{"compound": "Cu2ZnSnSSe3", "space_group": "Cm", "method": "PBEsol+D3(BJ)", "V/N [Å3/atom]": 21.2}
{"compound": "rhombohedral indium sesquioxide", "system": "ε_biax = -1.6% in the (0001) plane", "method": "PBEsol", "out-of-plane strain ε_⊥ for the (0001) orientation [%]": 1.776}
{"compound": "RuNi2Ga", "space_group": "Fm-3m", "method": "vdW-DF", "remark": "without LO-TO splitting", "highest-frequency Γ mode without LO–TO splitting [1/cm]": 154}
{"compound": "Co5Ag2Cu", "space_group": "P3m1", "system": "ε_biax = -2.25% in the (0001) plane", "method": "PBEsol", "a-axis length [angstrom]": 2.525, "unit-cell edge length c [angstrom]": 17.15, "crystallographic density D_x [g/cm3]": 10.06, "mean NN distance [angstrom]": 2.458, "shortest center-to-vertex distance in the Co coordination polyhedron [angstrom]": 2.392, "longest Co bond length in the first coordination shell [angstrom]": 2.755}
{"compound": "LiAgCl2", "space_group": "R-3m", "system": "-1% uniaxial strain parallel to [0001]", "method": "PET-MAD-S 1.6 (machine-learned potential)", "V/N [Å3/atom]": 19.3}
{"compound": "Pd3Nb2S8", "space_group": "Pbam", "system": "same cell size and shape as Pd3Nb2Se8", "method": "r2SCANh", "remark": "doubtful: a control may not isolate what it is meant to, or may not be quite as described", "theoretical direct gap E_g,dir [eV]": 1.714}
{"compound": "HfWTi2Si4", "space_group": "Pm", "system": "-1% uniaxial strain along [010]", "method": "PBEsol", "longest Si bond length in the first coordination shell [angstrom]": 2.822, "mean ε_trans [%]": 0.349}
{"compound": "AuPb2Sn2", "space_group": "Aea2", "method": "RPBE", "remark": "doubtful: it includes the strain energy of another functional's geometry", "ΔE_f [eV per atom]": -0.04}
{"compound": "HfVO4", "space_group": "Cmmm", "method": "BLYP", "density of states within about 0.2 eV of the Fermi energy [states/eV per atom]": 0.467, "spin polarization near the Fermi level [%]": 100, "largest on-site spin moment [μ_B]": 1.026}
{"compound": "TiNb2TaO8", "space_group": "Pm", "method": "PBEsol", "ΔE_f [eV per atom]": -2.80}
{"compound": "YSc2InN4", "space_group": "P4/mmm", "method": "r2SCAN", "V/N [Å3/atom]": 12.7}
{"compound": "vanadium disulfide", "space_group": "P-3m1", "method": "PBE+D3(BJ)", "V/N [Å3/atom]": 15.9}
{"compound": "HfSSe", "space_group": "P3m1", "system": "-2.4% biaxial strain in the (0001) plane", "method": "HSE06", "theoretical direct gap E_g,dir [eV]": 2.041}
{"compound": "GaAlBi2", "space_group": "P-4m2", "system": "-1% uniaxial strain along [001]", "method": "PET-OMat-S+D3(BJ) (machine-learned potential)", "remark": "without LO-TO splitting", "highest-frequency Γ mode without LO–TO splitting [1/cm]": 297}
{"compound": "Pt3TeSe5", "space_group": "Cm", "method": "PBE+D3(BJ)", "theoretical band gap [eV]": 0.00}
{"compound": "Fe2CoPt", "space_group": "P-6m2", "method": "EAM (force field)", "V/N [Å3/atom]": 11.9}
{"compound": "NbRu", "space_group": "P4/mmm", "method": "revPBE", "density of states within about 0.2 eV of the Fermi energy [states/eV per atom]": 1.236, "mean magnitude of the group velocity on the Fermi surface [10⁵ m/s]": 4.387}
{"compound": "silicon carbide", "space_group": "P3m1", "method": "PBE+D3(BJ)", "energy difference ΔE with respect to the P63mc phase [meV per atom]": 1.08}
{"compound": "InGa3Al2N6", "space_group": "P3m1", "method": "PBE", "directional harmonic mean hole mass ⟨1/m_h*⟩⁻¹ [m_e]": 0.606}
{"compound": "MgZn3Sn2Si2N8", "space_group": "C2", "system": "+2.4% uniaxial strain along [100]", "method": "PBE", "theoretical direct gap E_g,dir [eV]": 1.423}
{"compound": "Ca2TiMnO6", "space_group": "P4/mmm", "method": "LDA", "remark": "not the ground state", "largest on-site spin moment [μ_B]": 2.500}
{"compound": "InScN2", "space_group": "P-4m2", "method": "PET-OMAD-S (machine-learned potential)", "elastic stiffness c44 [GPa]": 55.13, "ν_H": 0.357, "speed of sound (longitudinal, polycrystalline) [km/s]": 6.071, "isotropic aggregate V_S [km/s]": 2.864, "elastic-constant Debye temperature T_D [K]": 390.5}
{"compound": "WMo3S8", "space_group": "Pmm2", "method": "PBE+D3(BJ)", "longest W bond length in the first coordination shell [angstrom]": 2.405}
{"compound": "SnGeSi6", "space_group": "R3m", "method": "PBE", "elastic stiffness c33 [GPa]": 157.1, "elastic stiffness c44 [GPa]": 47.62, "ν_H": 0.219, "estimated Vickers hardness (empirical correlation) [GPa]": 7.851, "speed of sound (longitudinal, polycrystalline) [km/s]": 6.593, "isotropic aggregate V_S [km/s]": 3.954}